First-principles data

Crystal & Symmetry & System & Theory & Result \\
\hline
Co2P2O7 & C2/m & - & r²SCAN & D_calc 4.10 g/cm^3; cohesive energy of the solid 5.26 eV atom⁻¹ \\
tetragonal Ta₅B₂P & I4/mcm & - & r²SCAN & mean atomic volume 13.6 A^3/atom \\
cubic Hf₃Al₂N & P4₁32 & (210) surface & r²SCAN & surface energy per unit area 2.10 J/m2 \\
rhombohedral Si₁₉Te₈ & R3c & - & r²SCANh & heat of formation 0.04 eV atom⁻¹ \\
tetragonal Ca₂TiO₄ & P4₁22 & (110) surface & r²SCAN & H₂O adsorption energy (r2SCAN) -1.37 eV \\
orthorhombic V₅Sn & Cmmm & - & r²SCAN & largest site-resolved magnetic moment 1.00 Bohr magnetons; magnetic polarization J 0.00 T; magnitude of the spin polarisation of the Fermi-level density of states 0.00 % \\
rhombohedral GdBiS₃ & R3c & - & r²SCAN+rVV10 & me* 0.91 m0 \\
orthorhombic NbRe & Cmmm & (010) surface & PBEsol & workfunction 4.68 eV \\
tetragonal Hf₃Ge₂ & P4/mbm & S interstitial (Sᵢ) & r²SCAN & Eb of one added S atom 2.17 eV; relaxation volume of one S interstitial 12.5 Å3; change in total magnetic moment of the cell on adding one S atom 0.00 Bohr magnetons \\
tetragonal Ti₂Co₅GaB₂ & P4/mbm & (110) surface & RPBE & RPBE ΔE_ads(*H) -0.39 eV; RPBE ΔE_ads(*N) -1.47 eV; hydrogen adsorption energy minus nitrogen adsorption energy calculated with the RPBE functional 1.07 eV \\
AcPt2In & P63/mmc & - & time-dependent r²SCAN & TDDFT principal electron energy-loss peak position 26.2 eV \\
hexagonal GdMgPt & P6̄2m & (0001) surface & r²SCAN & surface energy per unit area 1.17 J/m2 \\